DFT results

HfNi3 in Pm-3m by r2SCAN -> calculated VBM–CBM gap 0.0 eV
MgIn2SnN4 in Pmn21, (210) surface by r2SCAN+rVV10 -> surface energy γ 1.8 J m⁻²
CuLiP4Rb4Sc2 in I222, orthorhombic by r2SCAN+rVV10 -> bulk modulus B_0 32 GPa
CoGe2Ni in Pmn21, orthorhombic by r2SCAN -> bulk modulus B_0 157 GPa
chromium vanadate (CrVO4) in Imma, orthorhombic by r2SCAN+U -> calculated density 4.57 g/cm3, energy above the convex hull of competing phases 41 meV atom⁻¹
O14Si3TiW2 in C2, monoclinic by r2SCAN -> formation energy -2.7 eV/atom
GeLiN3Si in Cc, monoclinic by G0W0 with spin-orbit coupling -> calculated VBM–CBM gap 5.9 eV
Cu9InMg2Sn4Te16 in P-4, tetragonal by r2SCAN -> total magnetic moment per atom 0.0 μB/atom
AgAlB16Mg6O48Sn8 in R-3, rhombohedral, (10-14) facet by r2SCAN -> surface energy γ 1.0 J m⁻²
cubic perovskite O3PaRb by r2SCAN+rVV10 -> calculated density 7.26 g/cm3, atomisation energy per atom 6.64 eV/atom
B9C2N9 in Cm by r2SCAN+rVV10 -> formation energy -1.2 eV/atom
K2O8P2V in P-3, trigonal by r2SCAN+U (remark: the magnetic order is undecided) -> maximum local moment m_max 0.83 Bohr magnetons, μ_0M 0.06 T, energy gain of the FM state over the most stable alternative spin configuration 0.0 meV per magnetic atom
N3Sb12SnTiZr19 in Cm, monoclinic by r2SCAN -> shear modulus μ 52 GPa, tensile modulus 135 GPa
Ge7SiO16 in P2 by r2SCAN -> cell volume per atom 15 Å³/atom
BrGaI2V in Cmcm, orthorhombic by r2SCAN+rVV10 -> electron band mass 1.82 m_0
Hf2Si2Ti in P4/mbm, tetragonal, (111) facet by r2SCAN -> surface energy γ 2.2 J m⁻²
Ag8Li2Mg5Pb5S20 in I-4, tetragonal by r2SCAN -> bulk modulus B_0 65 GPa
silver antimonate (AgSbO3) in R-3c, rhombohedral by HSE06 -> total magnetic moment per atom 0.0 μB/atom
LiAlSi2C3 in Cmc21 by DD-r2SCANH -> calculated VBM–CBM gap 3.5 eV
MnO8Ti3 in Cmmm, orthorhombic by r2SCAN+U -> cell volume per atom 10 Å³/atom
KNaO6Ta2 in R3m, rhombohedral by HSE06 -> calculated minimum vertical gap between the valence and conduction bands 3.78 eV, calculated E_gap with SO coupling 3.65 eV, calculated density 6.92 g/cm3, energy above the convex hull of competing phases 11 meV atom⁻¹
HfNTa2 in P4/nmm, tetragonal, neutral vacancy on the N sublattice by r2SCAN -> ΔM_tot per vacancy 0.00 Bohr magnetons
Ni13V3Zn2 in Cmmm, orthorhombic by r2SCAN (remark: the magnetic order is undecided) -> maximum local moment m_max 0.19 Bohr magnetons, μ_0M 0.00 T, magnitude of the spin polarisation of the Fermi-level density of states 0.00 %, energy gain of the FM state over the most stable alternative spin configuration 0.0 meV per magnetic atom
LaPd3S4 in Pm-3n, cubic, (100) facet, sites: 1 by RPA, on RPBE's structures -> ΔE_ads of CO at the RPA level -2.22 eV
C6Mg2Ta5 in R-3m, rhombohedral by r2SCAN -> shear modulus μ 104 GPa, tensile modulus 264 GPa
As2Cs6Se7 in P-1, triclinic by HSE06+D3 -> formation energy -1.0 eV/atom
La2Pd6Si in R-3m, (10-11) surface by r2SCAN -> vacuum work function 3.7 eV
BiMg16O32Zr7 in P2/m, monoclinic by r2SCAN -> cell volume per atom 13 Å³/atom
Be3CoCuO5 in P63mc, hexagonal by r2SCAN+U -> total magnetic moment per atom 0.0 μB/atom
titanium trisulfide (TiS3) in P21/m, monoclinic by r2SCAN+D3 -> formation energy -1.2 eV/atom
Ca3Cu4N4Sr in Imm2, orthorhombic by the study of doping limits (r2SCAN, against HSE06's band edges) -> depth of the n-type pinning level below the bottom of the conduction band -0.94 eV, p-type doping limit above the VBM -0.62 eV
Cu2TbTl in Fm-3m, cubic by PBEsol -> calculated density 11.43 g/cm3, electronic density of states at the Fermi level N(E_F) 0.32 per eV per atom